[r²SCAN] strontium calcium molybdenum oxide Sr2CaMoO6 (No. 59): formation energy = -2.87 eV per atom
[GGA-PBE] sodium tellurate (No. 15): formation energy = -1.37 eV per atom [measured: Na2TeO4 (phase not stated): formation enthalpy = -1270.7 kJ/mol (298 K)]
[r²SCAN] rubidium calcium magnesium fluoride Rb2CaMgF6 (No. 225): formation energy = -3.64 eV per atom
[r²SCAN] Lu2Ni2In (P4/mbm): formation energy = -0.52 eV per atom
[r²SCAN] Ce-Pt-Cd compound CePt4Cd (No. 216): formation energy = -0.89 eV per atom
[r²SCAN] La-Ru-Ir-Be compound LaRu2IrBe2 (No. 65): formation energy = -0.34 eV per atom
[GGA-PBE] Heusler Co2FeSn: formation energy = 0.00 eV per atom
[GGA-PBE] ordered NiGa0.75Al0.25 (No. 146): formation energy = -0.45 eV per atom
[r²SCAN] lithium titanium oxide Li3Ti4O9 (No. 8): formation energy = -3.05 eV per atom
[r²SCAN] lutetium zinc titanium oxide Lu2ZnTiO6 (No. 146): formation energy = -3.23 eV per atom
[GGA-PBE] Li-Pt-Al compound LiPtAl2 (No. 225): formation energy = -0.82 eV per atom
[vdW-DF-cx] PbCl2-type calcium chloride: formation energy = -2.57 eV per atom [measured: CaCl2 (orthorhombic C35, Pnnm): formation enthalpy = -785.8 kJ/mol (298 K)]
[GGA-PBE] indium zirconium bromide In2ZrBr6 (No. 128): formation energy = -1.12 eV per atom
[r²SCAN] Ca-Lu-Bi compound Ca2Lu3Bi3 (No. 193): formation energy = -0.72 eV per atom
[r²SCAN] cobalt osmium sulfide CoOsS4 (No. 14): formation energy = -0.47 eV per atom
[r²SCAN] K2PdC2 (P63/mmc): formation energy = -0.02 eV per atom